At the LAK on r2SCAN geometries level, an O atom (bonded to 3 Ga and 1 Zn; to 2 Ga and 1 Zn without the defect; 3.58 Å from the defect) at an O vacancy (charge +2; the missing O was bonded to 2 Ga and 2 Zn; nearest metals Ga at 1.9 Å, Zn at 2.2 Å, Zn at 2.3 Å, Ga at 3.3 Å and Zn at 3.6 Å) in amorphous Ga-Zn-O with Ga:Zn = 1:1 (remark: such values missed their lab check; a learned potential made the glass; includes a lasting rearrangement of the glass) shows a NQCC C_Q for ¹⁷O of -0.86 MHz.
At the rev-vdW-DF2 on r2SCAN+rVV10 geometries level, one Ne atom in amorphous GeSe2 (at one cell's bottleneck, centred 2.62 Å from the nearest atom of the undisturbed glass, closest contact Ne to Se 2.84 Å) (remark: not checked against measurements; a learned potential made the glass) shows an activation energy for permeation, from the gas phase to the top of the easiest path through the glass of 0.43 eV and an energy barrier for diffusion along the easiest path through the glass (highest point minus lowest-energy site) of 0.52 eV.
According to HSE, Nb on Hf's site next to S on O's site in monoclinic HfO2 (space group P21/c) (in its lowest form at each charge) (remark: the supercell may bias an open shell's anisotropy; not checked against measurements) has a lowest principal elastic dipole moment at charge -1 and E_F = E_v (positive sign: defect expands the lattice) of -2.8 eV, an intermediate principal double-force moment of the defect (elastic dipole, positive = expansive), charge -1, Fermi level at the top of the valence band of 9.1 eV and a largest eigenvalue of the defect force-dipole tensor at charge -1, with the Fermi level at the valence band edge (positive when the defect expands the lattice) of 21.7 eV.
According to DD-RSH-CAM, the K_Al defect in ordered Ga0.75Al0.25P (space group P-43m, No. 215) (an ordered alloy) has a free-to-bound emission linewidth at 300 K (hole capture in charge state -2) of 0.23 eV.
At the LAK on r2SCAN geometries level, an O atom (bonded to 1 In and 3 Zn; 2.54 Å from the defect) at an O vacancy with one H 2.6 Å away (charge -1; as H on metal; the missing O was bonded to 2 In and 1 Zn; the metals nearest to the vacant site are Zn at 1.7 Å, In at 1.7 Å, In at 1.9 Å, In at 3.2 Å and Zn at 3.7 Å) in amorphous In-Zn-O with In:Zn = 1:2 (remark: such values missed their lab check; a learned potential made the glass; metals trap two of the electrons, and in HSE06 such forms are almost never as stable as charge +1) shows a NQCC C_Q for ¹⁷O of 1.20 MHz.
At the PBEsol ΔSCF on r2SCAN+rVV10 geometries level, a C atom (bonded to 3 H and C; 3.8 Å above the adsorbate-free surface's top heavy atom) of intact adsorbed AlEt3 on uncovered (0001) face of cobalt (coverage 1.19 per nm²) (remark: its lab check passed, but had no case like this; partly dissociated, with a bond stretched by over 18%; at best metastable, as a reacted form is lower; the hole is probably overscreened in this small cell) shows a C 1s binding energy (referenced to the Fermi level, calibrated to one measured line) of 284.41 eV.
At the harmonic transition-state theory on r2SCAN+rVV10//rev-vdW-DF2 level, surface AlH(CH3)2 splitting into AlH(CH3) and CH3, all adsorbed, on Al/Rh-terminated RhAl(110) precovered with 11.9 F per nm² (1.01 nm² cell) (remark: the same calculation in rev-vdW-DF2 missed its lab check on clean surfaces' barriers; the layer has a lower arrangement that the search missed; the surface itself rearranges; may include a further rebuilding of the surface; may be too fast, as any rise to the separated fragments isn't counted) shows a log10 of the probability of reaction per impinging gas molecule at 300 °C, provided the layer does not block it of 0.0.
At the LAK on r2SCAN geometries level, an O atom (bonded to 3 In at 2.09 to 2.15 Å) in amorphous In-Zn-O with In:Zn = 5:1 (defect-free, quenched sample 4) (remark: such values missed their lab check; a learned potential made the glass) shows a NQCC C_Q for ¹⁷O of 5.00 MHz.
According to r2SCAN+rVV10, one Al atom adsorbed on the Ag(111) slab with an applied equibiaxial tensile strain of 1.5% has a shortest interatomic distance to Ag at the top of the lowest hopping barrier of 2.49 Å, a perpendicular height at the transition state for the most favourable hop, referenced to the clean surface's highest atom of 1.81 Å, a net atomic charge from Bader analysis at the saddle of the easiest hop of 0.79 e and an unsigned Hirshfeld spin moment of the adatom in the transition state for the easiest hop of 0.00 μ_B.
At the r2SCAN+rVV10 level, the reaction O-WCl5* + H2O → O-WCl4(OH)* + HCl (co-reactant's ligand exchange; following O-H* + WCl6 → O-WCl5* + HCl; the grafted W is bonded to one O of the surface) on α-cristobalite SiO2(101) with 4.9 single silanols per nm² (1.63 nm² cell) (remark: this method missed its lab check on barriers) shows an activation energy E_a measured from the adsorbed state of 1.21 eV, a barrier height measured from the separated reactants of 0.43 eV and a back-reaction barrier from the surface-bound products of 0.96 eV.
At the RPBE on rescaled r2SCAN geometries level, a single Cl atom inserted into amorphous Ru70Ta30 (mean over cells, without zero-point energy) (remark: not checked against measurements; an unconverged hop may be higher; for H in metallic glasses such barriers are mostly above the measured ones; a learned potential made the glass) shows an activation energy Q_p for permeation from gaseous Cl2 on a per-atom basis of 3.18 eV.
According to PBEsol on r2SCAN geometries, an extra Ge atom in amorphous ZrO2 (charge 0, mean over cells' lowest sites) (remark: not checked against measurements; a learned potential made the glass; charge or spin leaves the guest in some cells) has an E_sol vs. bulk Ge of 1.94 eV and a solution energy relative to a free Ge atom of -2.21 eV.
According to r²SCAN, a free-standing 0.79 nm diameter [110] nanowire of Al3Hf (space group I4/mmm) (D022 structure, 16 atoms per repeat, as Al12Hf4) (remark: this method missed its lab check on elements' work functions; magnetic here, unlike the bulk, perhaps spuriously) has a WF of 3.90 eV.
At the PBEsol on HSE06 geometries level, Al on Zr's site next to La on Zr's site in monoclinic ZrO2 (space group P21/c) (charge -1, spin 1/2, about C1 symmetry, nucleus: Al with 6 O at 1.86 to 2.16 Å, part of the defect, 1.88 Å from the atom with the most spin) (remark: this charge is never the stable one) shows a ²⁷Al C_Q of -3.89 MHz and an integrated spin magnetization in the atom's Voronoi volume of -0.003 electrons.
According to r²SCAN, Sn diffusing interstitially in HfB2 (space group P6/mmm, No. 191) has a QTAIM (Bader) net atomic charge of Sn at the saddle point of -0.01 e, a transition-state tin magnetic moment of 0 μ_B, a relaxation volume at the saddle point of 35.8 Å3, a d_min(Sn-B) at the TS of 2.35 Å and a d_min(Sn-Hf) at the TS of 2.58 Å.
According to r2SCAN with a full core hole, an O atom (neighbours In at 2.16 Å (which has 6 O), In at 2.16 Å (6 O), In at 2.18 Å (6 O), In at 2.19 Å (5 O); 3.65 Å from the defect) at an O vacancy (charge +2; the missing O was bonded to 2 In and 1 Ga; nearest metals Ga at 2.1 Å, In at 2.4 Å, In at 2.4 Å, Zn at 2.9 Å and In at 3.5 Å) in amorphous indium gallium zinc oxide with an atomic ratio of In:Ga:Zn = 10:1:1 (1 eV broadening, energy scale calibrated to ZnO's measured peak) (remark: not checked against measurements; a learned potential made the glass) has a cross section at the 1st of 2 maxima in the O K-edge NEXAFS spectrum of 1.07 Mb and a σ_abs at O K-edge peak 2 of 2 of 0.94 Mb.
According to HSE, the H_i–Hf_Al center in corundum (Al2O3) (net spin 0 μB at charge +2 and 1 μB at charge +1, in a metastable form at charge +1) (remark: one charge is never the lowest (negative U); the pair isn't bound at some charges; such values missed their lab check) has a free-to-bound emission linewidth at 0 K (hole capture in charge state +1) of 0.70 eV.
According to r2SCAN+rVV10, a Ni atom (in C5H5Ni; bonded to 2 C, and to 3 N of the surface) of the adsorbed product of the step N-H* + NiCp2 → N-Ni(C5H5)* + CpH on β-Si3N4(0001) termination carrying 6.0 NH2 + 6.0 NH per nm² (coverage 0.67 per nm²) (remark: the product may have lower forms) has a shortest Ni-C bond distance of 2.09 Å, a longest Ni–C bond length of 2.31 Å, a min. Ni-N bond length (to surface) of 1.88 Å, a Ni-N bond length to surface (max) of 1.95 Å and a vertical distance above the highest heavy atom of the adsorbate-free surface of 0.1 Å.
According to HISS, V_Si near the SiO2/Si0.75Ge0.25(110) interface (Si0.75Ge0.25 pseudomorphic to Si) (8.5 Å into the Si0.75Ge0.25 from interface 2, at a site bonded to 1 Ge + 3 Si) (remark: one site in one model; a nearby site is lower; a lower state of another sort isn't counted; the same calculation in HSE06 missed its lab check) has an effective correlation energy U (negative for negative-U behavior), charge state 0 of 0.66 eV and an effective correlation energy U (negative for negative-U behavior), charge state -1 of 0.50 eV.
At the RPBE on r2SCAN geometries level, Fe diffusing by the vacancy mechanism in TiC (space group Fm-3m, No. 225) (on C's site, paired with a vacancy of C) (remark: not checked against measurements) shows a binding energy of the solute–vacancy pair (positive values mean binding) of 0.12 eV.
At the LAK with a full core hole on r2SCAN geometries level, an O atom (neighbours Ga at 1.84 Å (which has 4 O), Zn at 2.04 Å (5 O), Zn at 2.17 Å (4 O), In at 2.22 Å (4 O); 2.71 Å from the defect) at an O vacancy (charge 0; the missing O was bonded to 2 In and 2 Zn; nearest metals In at 1.6 Å, In at 1.8 Å, Zn at 2.3 Å, Zn at 2.5 Å and Zn at 3.2 Å) in amorphous indium gallium zinc oxide with an atomic ratio of In:Ga:Zn = 3:1:1 (1 eV broadening, energy scale calibrated to ZnO's measured peak) (remark: such values missed their lab check; a learned potential made the glass; includes a lasting rearrangement of the glass) shows an oxygen K-edge photoabsorption onset (defined by σ reaching 0.25 Mb) of 531.65 eV, an O K-edge XAS intensity-weighted average energy (IWAE, 528–548 eV) of 538.53 eV, a 1st peak energy in O K-XANES (of 3 peaks) of 533.6 eV, a position of the 2nd of 3 oxygen K-edge absorption peaks of 538.9 eV and an energy of the 3rd of 3 absorption maxima at the oxygen K edge of 542.8 eV.
At the RPBE//rev-vdW-DF2 level, the elementary step AlCl3* → AlCl2* + Cl* on NiAl(110) (Al/Ni termination, CH2CHCH2 precoverage 3.2 nm⁻²) (0.94 nm² cell) (remark: the surface itself rearranges) shows a reaction barrier measured from the adsorbed reactant of 0.49 eV and a ΔE_TS relative to the clean surface (gas-phase reference for both) of 0.54 eV.
According to DLPNO-CCSD(T)/CBS//B3LYP-D4 plus ωB97M-V/SMD solvation, the aqueous cleavage of the Si-O bond of Si(CH3)(OH)2-OH (a cluster model of a low-k organosilicate) by acid hydrolysis with H3O⁺ (3 further explicit waters, etchant at 1 mol/L, associative path) (remark: this method missed its lab check; probably too high, as the hydronium must stay beside the bond) has a relative Gibbs energy of the pre-reactive complex (25 °C, separated reactants as zero) of 26.5 kJ/mol, a G_rel of the intermediate (adduct, 25 °C, separated reactants as reference) of 81.3 kJ/mol and a ΔG(separated reactants → product complex) at 25 °C of 30.4 kJ/mol.
At the optB88-vdW//rev-vdW-DF2 level, O3 on Rh(111) with 1.9 preadsorbed MeCp ligands per nm² (1.57 nm² cell) (remark: the same calculation in rev-vdW-DF2 missed its lab check on clean surfaces; an adsorbed state may be short-lived; it may split as it lands) shows a ΔE_ads (negative for stable adsorption) of -3.09 eV.